Al2 Fe3 [#43], (100) surface plane, 4.3 Å film by DFT (PBEsol) (remark: doubtful: the cell's symmetry or starting geometry may have kept it from a lower structure) → mean distance to the nearest neighbour 2.410 Å, distance between the film's outermost nuclei 2.941 Å, shortest distance between two atoms 2.318 Å
Ba1 Sr1 [#227], (111) surface plane, 11.0 Å film by r2SCAN meta-GGA → density of states within about 0.2 eV of the Fermi level 1.627 states/eV per atom